Computed values

1. reaction SiH* → H* + Si* on Si/Ti-terminated Ti5Si3(0001): r2SCAN+rVV10//rev-vdW-DF2 (remark: not checked against measurements; run without spin, with rev-vdW-DF2's change with spin added; the program warned about an electronic state) ΔE_rxn (species adsorbed separately) -0.99 eV
2. amorphous indium gallium zinc oxide with an atomic ratio of In:Ga:Zn = 1:4:1, Ga atom (with a share of the trapped electrons; neighbours O at 1.93, 1.94 and 1.94 Å; nearest metal Ga at 2.42 Å; 5.1 Å from the defect) at an O vacancy holding one H (charge -1; as H on metal; the missing O was bonded to 2 Ga; nearest metals Ga at 1.9 Å, Ga at 2.3 Å, Zn at 2.6 Å, Ga at 2.9 Å and Zn at 3.0 Å): r²SCAN (remark: a learned potential made the glass; metals trap two of the electrons, and in HSE06 such forms are almost never as stable as charge +1) increase in s-electron count within the atomic sphere relative to the same atom without the defect 0.15
3. Mo(110), with half a layer of O in threefold hollows (2×1), then modified (added F: 3.6 per nm²), recoil ejection of F from the surface, single recoil event of 5.296 eV, outermost F knocked outward at 0° to the surface normal, 3 F-Mo bonds to the substrate, 1.12 nm² supercell at 0 K: r2SCAN molecular dynamics maximum restoring force F_max on F 2.79 eV/Å, vertical rise Δz of F at maximum force 0.71 Å, zenith angle of the direction of travel as the ejected F clears the surface 6 °, lateral kinetic energy of the F atom as it clears the surface 0.01 eV, kinetic energy of the substrate when F clears the surface 0.09 eV, maximum atomic displacement in the slab as the F atom clears the surface 0.14 Å
4. TiO2 (anatase, 16 f.u.) with Ti partially replaced by 1 Y and 1 Sb, lowest-energy config. found, stress σ = 0, s.g. C2, ideal anatase axes a ≤ b: PBEsol on r2SCAN+rVV10 geometries (remark: this method missed its lab check) aa component of the electronic dielectric tensor 6.31, high-frequency relative permittivity ε∞ in the b direction 6.31, optical-frequency dielectric constant for E ∥ c 5.80
5. alpha-Al2O3 (space group R-3c), Cl on O's site next to Hf on Al's site, charge +1, spin 1/2, about C1 symmetry, nucleus: Al with 6 O at 1.81 to 1.99 Å, 3.19 Å from the atom with the most spin: DD-PBE0 on HSE06 geometries e²qQ/h of ²⁷Al -3.94 MHz, integrated spin magnetization in the atom's Voronoi volume 0.006 electrons
6. amorphous In-Ga-Zn oxide (In:Ga:Zn = 1:3:2), O atom (bonded to 3 Ga; 2.17 Å from the defect) at interstitial H (charge -1; as a hydroxyl; nearest metals Zn at 2.6 Å, Zn at 2.7 Å, Ga at 2.7 Å, In at 2.8 Å and Ga at 2.9 Å): HSE06 on r2SCAN geometries (remark: such values missed their lab check; a learned potential made the glass; metals trap two of the electrons, and in HSE06 such forms are almost never as stable as charge +1) C_Q(¹⁷O) 6.05 MHz
7. amorphous In-Ga-O with In:Ga = 1:2, In atom (bonded to 5 O; 3.96 Å from the defect) at an O vacancy holding one H (charge -1; as H on metal; the missing O was bonded to 2 In and 1 Ga; nearest metals Ga at 1.6 Å, In at 2.4 Å, In at 2.5 Å, Ga at 3.2 Å and Ga at 3.4 Å): LAK on r2SCAN geometries (remark: such values missed their lab check, which had only other elements; a learned potential made the glass; metals trap two of the electrons, and in HSE06 such forms are almost never as stable as charge +1; includes a lasting rearrangement of the glass) ¹¹⁵In NQCC (C_Q) 214 MHz
8. the reaction Co(CH3C(O)CC(CH3)O)* → Co* + CH3C(O)CC(CH3)O* on Co/Si-terminated CoSi2(110): harmonic transition-state theory on optB88-vdW//rev-vdW-DF2 (remark: the same calculation in rev-vdW-DF2 missed its lab check on barriers; the barrier may be too low, as DFT didn't follow the whole path) log10 of the forward rate constant in s⁻¹ at 200 °C 9.3, log10 of the forward rate constant in s⁻¹ at 300 °C 9.9, log10 of the forward rate constant in s⁻¹ at 400 °C 10.3